First-principles data

Crystal & System & Theory & Remark & Result \\
\hline
amorphous SiO2 with 4.1 OH per nm² & reaction [C4H9O3P]H* + Hf(MeCp)2Me(OMe) → [C4H9O3P]Hf(MeCp)2(OMe)* + CH4 (Hf(MeCp)2Me(OMe) = methoxo(methyl)bis(methylcyclopentadienyl)hafnium) at a full inhibitor layer of butylphosphonic acid (bound by BuPO3H2 + OH* → PC4H10O3* + H2O; 3.4 per nm²), less one molecule per cell,, 1.45 nm² cell & r2SCAN+rVV10 & not checked against measurements; from a constrained structure, not a true saddle; one patch of a glass that a learned potential made; the slab has a lower form; the true top may be higher & ETS − E(separated reactants) -0.24 eV; activation barrier relative to the adsorbed state 0.62 eV \\
bare (110) face of tungsten & reaction AlMe3 → C3H8Al* + H* (by C-H scission; AlMe3 = trimethylaluminium) at a full inhibitor layer of acetic acid (bound by AcOH → C2H3O2* + ½ H2; 7.4 per nm²), less one molecule per cell,, 1.48 nm² cell & optB88-vdW//r2SCAN+rVV10 & not checked against measurements; the inhibitors move aside, over an unknown barrier & ETS − E(separated reactants) 0.61 eV; activation barrier relative to the adsorbed state 0.77 eV; change in transition-state energy on inhibition, inhibited minus uninhibited, most favourable site on each surface 1.83 eV; reaction energy from the separated reactants to the adsorbed products -0.01 eV \\
a-HfO2 with a surface OH coverage of 6.7 per nm² & reaction O-H* + Hf(NMe2)4 → O-Hf(NMe2)3* + HNMe2 (Hf(NMe2)4 = tetrakis(dimethylamido)hafnium) at a full inhibitor layer of pivalic acid (bound by tBuCOOH + OH* → C5H9O2* + H2O; 3.3 per nm²), 1.19 nm² cell & optB88-vdW//r2SCAN+rVV10 & not checked against measurements; a surface atom is drawn up, over an unknown barrier; an unconfirmed saddle; one patch of a glass that a learned potential made & ETS − E(separated reactants) 1.52 eV; activation barrier relative to the adsorbed state 2.39 eV; change in transition-state energy on inhibition, inhibited minus uninhibited, most favourable site on each surface 3.54 eV \\
bare (0001) face of ruthenium & reaction [C5H9O2]* + HfCp(NMe2)3 → NMe2* + [C5H9O2]Hf(C5H5)(NMe2)2* (HfCp(NMe2)3 = (cyclopentadienyl)tris(dimethylamido)hafnium) at a full inhibitor layer of pivalic acid (bound by tBuCOOH → C5H9O2* + ½ H2; 3.8 per nm²), 1.57 nm² cell & optB88-vdW//r2SCAN+rVV10 & not checked against measurements; from a constrained structure, not a true saddle; its electronic state is in doubt & ETS − E(separated reactants) 3.72 eV; activation barrier relative to the adsorbed state 4.55 eV \\
a-Al2O3 with a surface OH coverage of 7.2 per nm² & reaction O-H* + WF6 → O-WF5* + HF at a full inhibitor layer of aniline (bound by aniline + OH* → C6H6N* + H2O; 4.5 per nm²), less one molecule per cell,, 1.11 nm² cell & HSE06-D3(BJ)//r2SCAN+rVV10 & not checked against measurements; from a constrained structure, not a true saddle; one patch of a glass that a learned potential made; the slab has a lower form; the true top may be higher & ETS − E(separated reactants) 1.19 eV; activation barrier relative to the adsorbed state 1.93 eV; change in transition-state energy on inhibition, inhibited minus uninhibited, most favourable site on each surface 1.89 eV \\
amorphous Si3N4 with 4.3 NH2 and 4.3 NH per nm² & reaction Mo(CO)6 → Mo(CO)5* + CO at a full inhibitor layer of 1,2,4-triazole (bound by triazole + NH2* → C2H2N3* + NH3; 3.4 per nm²), less one molecule per cell,, 1.16 nm² cell & optB88-vdW//r2SCAN+rVV10 & not checked against measurements; its edge-sharing tetrahedra may be unusually reactive; one patch of a glass that a learned potential made; the slab has a lower form & ETS − E(separated reactants) 0.70 eV; activation barrier relative to the adsorbed state 1.58 eV; change in transition-state energy on inhibition, inhibited minus uninhibited, most favourable site on each surface 0.27 eV; reaction energy from the separated reactants to the adsorbed products 0.05 eV; ΔE_rxn (separated reactants → separated products) 0.20 eV \\
clean TiN(100) & reaction MoF6 → MoF5* + F* at a full inhibitor layer of 3-hexyne (bound by hexyne → C6H9* + ½ H2; 2.8 per nm²), less one molecule per cell,, 1.78 nm² cell & r2SCAN+rVV10 & not checked against measurements; an unconfirmed saddle; its electronic state is in doubt & ETS − E(separated reactants) -4.50 eV; activation barrier relative to the adsorbed state 0.45 eV; change in transition-state energy on inhibition, inhibited minus uninhibited, most favourable site on each surface 0.07 eV \\